Calculated properties

| Formula | Case | Method | Remark | Adsorption energy of the intact molecule, negative when bound [eV] |
|---|---|---|---|---|
| clean CoSi₂(111) terminated by a Si-Co-Si trilayer | MoO2Cl2 adsorbed on a full inhibitor layer of (dimethylamino)trimethylsilane (bound by SiMe3(NMe2) → SiC5H14N* + H*; 2.7 per nm²), 1.10 nm² cell | rev-vdW-DF2//r2SCAN+rVV10 | not checked against measurements; it binds more strongly between the inhibitors | -0.48 |
| bare molybdenum(110) | tricarbonyl(cycloheptatriene)molybdenum adsorbed on a full inhibitor layer of acetic acid (bound by AcOH → C2H3O* + O* + ½ H2; 3.9 per nm²), less one molecule per cell,, 1.54 nm² cell | r2SCAN+rVV10 | not checked against measurements | -1.91 |
| OH-terminated amorphous HfO₂ (6.7 OH nm⁻²) | tetrakis(tert-butoxo)hafnium adsorbed on a full inhibitor layer of ethanol (bound by EtOH + OH* → C2H5O* + H2O; 5.9 per nm²), less one molecule per cell,, 1.19 nm² cell | r2SCAN+rVV10 | not checked against measurements; crowded by its periodic images; one patch of a glass that a learned potential made | -1.11 |
| OH-terminated amorphous Al₂O₃ (7.2 OH nm⁻²) | bis(acetylacetonato)dioxomolybdenum adsorbed on a full inhibitor layer of acetic acid (bound by AcOH + OH* → C2H3O2* + H2O; 5.4 per nm²), less one molecule per cell,, 1.11 nm² cell | optB88-vdW//r2SCAN+rVV10 | not checked against measurements; one patch of a glass that a learned potential made; the reference layer relaxed to a lower form; the slab has a lower form | -1.45 |
| bare ruthenium(0001) | tris(acetylacetonato)rhodium adsorbed on a full inhibitor layer of (dimethylamino)trimethylsilane (bound by SiMe3(NMe2) → SiC5H14N* + ½ H2; 1.9 per nm²), less one molecule per cell,, 1.57 nm² cell | r2SCAN+rVV10 | not checked against measurements | -2.10 |
| bare Cu(111) | Si(NCO)4 adsorbed, 0.88 nm² cell | r2SCAN+rVV10 | - | -0.80 |
| bare cubic TaN(100), distorted | HfCl4 adsorbed on a full inhibitor layer of aniline (bound by aniline → C6H6N* + ½ H2; 3.9 per nm²), less one molecule per cell,, 1.54 nm² cell | r2SCAN+rVV10 | not checked against measurements; its electronic state is in doubt; the ideal slab's distortion is peculiar to this cell | -3.04 |
| hydroxylated monoclinic ZrO2(-111), with 4.5 bridging OH per nm², carrying the product of Mo(PhEt)2 → Mo(PhEt)* + PhEt | H2 adsorbed, 1.33 nm² cell | HSE06-D3(BJ)//r2SCAN+rVV10 | not checked against measurements; the precursor's own reaction is doubtful | -0.22 |
| amorphous Si₃N₄, surface groups: 4.3 NH₂/nm² + 4.3 NH/nm² | Mo(CO)6 adsorbed on a full inhibitor layer of octylphosphonic acid (bound by OctPO3H2 + NH2* → PC8H18O3* + NH3; 4.3 per nm²), 1.16 nm² cell | HSE06-D3(BJ)//r2SCAN+rVV10 | not checked against measurements; one patch of a glass that a learned potential made; the slab has a lower form | -0.52 |
| clean TiN(100) | MoO2Cl2 adsorbed on a full inhibitor layer of 1,2-ethanedithiol (bound by ethanedithiol → C2H5S2* + ½ H2; 3.4 per nm²), 1.78 nm² cell | r2SCAN+rVV10 | not checked against measurements; the inhibitors move aside, over an unknown barrier; the reference layer relaxed to a lower form | -2.28 |
| amorphous WO₃ surface bearing 4.1 OH groups per square nanometer, a model of the native oxide on W metal | MoCl5 adsorbed on a full inhibitor layer of acetic acid (bound by AcOH + OH* → C2H3O2* + H2O; 3.4 per nm²), less one molecule per cell,, 1.46 nm² cell | HSE06-D3(BJ)//r2SCAN+rVV10 | not checked against measurements; one patch of a glass that a learned potential made | -1.21 |
| amorphous Ta2O5 with 4.7 OH per nm², carrying the product of O-H* + Ru(acac)3 → O-Ru(acac)2* + Hacac | H2 adsorbed, 1.27 nm² cell | rev-vdW-DF2//r2SCAN+rVV10 | not checked against measurements; a structure isn't fully relaxed; one patch of a glass that a learned potential made; the slab has a lower form | -0.61 |
| bare WC(0001) with W termination | MoO2Cl2 adsorbed on a full inhibitor layer of (dimethylamino)trimethylsilane (bound by SiMe3(NMe2) → SiC4H12N* + CH3*; 1.1 per nm²), 0.88 nm² cell | r2SCAN+rVV10 | not checked against measurements | -3.73 |
| Si₀.₅Ge₀.₅(100):OH,H with OH on Si and H on Ge in each dimer, alternating sides along the row | Mo(CO)6 adsorbed, 1.22 nm² cell | optB88-vdW//r2SCAN+rVV10 | not checked against measurements; one random arrangement of the alloy | -0.70 |
| bare W(110) | HfCl4 adsorbed on a full inhibitor layer of butanal (bound by butanal → C4H7O* + ½ H2; 4.0 per nm²), 1.48 nm² cell | optB88-vdW//r2SCAN+rVV10 | not checked against measurements | -0.55 |
| OH-terminated amorphous SiO₂ (4.1 OH nm⁻²) | bis(cyclopentadienyl)nickel adsorbed on a full inhibitor layer of (dimethylamino)trimethylsilane (bound by SiMe3(NMe2) + H* → SiC3H9* + C2H7N; 2.8 per nm²), 1.45 nm² cell | rev-vdW-DF2//r2SCAN+rVV10 | not checked against measurements; one patch of a glass that a learned potential made; the slab has a lower form | -0.48 |